DFT results

TASK predicts that V_As near the interface of coherently strained In0.5Ga0.5P on GaAs(001) (in GaAs, 7.7 Å from interface 1, bonded to 4 Ga atoms) (remark: one site in one model; a metastable level in HSE06; the defect moves or rebonds away from this site; not converged with the cell's size; the same calculation in HSE06 missed its lab check) has an E(-1/-2) − E_V, with E_V of GaAs of 1.01 eV and an E(-2/-3) − E_V, with E_V of GaAs of 0.58 eV. DFT-HSE06 gives a Ga vacancy near the HfO2/GaAs(110) interface (interface 2, lower (110) surface of GaAs adjoining HfO2: site 1.1 Å within GaAs, bonded to 3 As + 1 O) (remark: one site in one model; includes a wider rearrangement of the stack; the defect moves or rebonds away from this site; not converged with the cell's size; this method missed its lab check) an E(-1/-3) − E_V, with E_V of GaAs of 0.92 eV, a (-1/-3) charge transition level below the CBM of GaAs of 0.33 eV, an E_t − E_v (-1/-3), a-HfO2 of 4.03 eV and a trap level (-1/-3) below E_C of a-HfO2 of 1.52 eV. HISS predicts that V_As near the interface of coherently strained Al0.25Ga0.75As on GaAs(001) (in GaAs, 3.5 Å from interface 1, bonded to 4 Ga atoms) (remark: one site in one model; the same calculation in HSE06 missed its lab check) has an E(+3/+1) − E_V, with E_V of GaAs of 0.17 eV and an E(+1/-1) − E_V, with E_V of GaAs of 0.96 eV. HISS predicts that an As dangling bond (backed by two Ga and one As) with S in place of the As near the interface of Al2O3 on As-terminated GaAs(001) (1.2 Å into the GaAs from interface 2, the lower As-terminated (001) face of GaAs against Al2O3) (remark: one site in one model; the same calculation in HSE06 missed its lab check) has an E(0/-1) − E_V, with E_V of GaAs of 1.02 eV and an E(-1/-2) − E_V, with E_V of GaAs of 1.16 eV.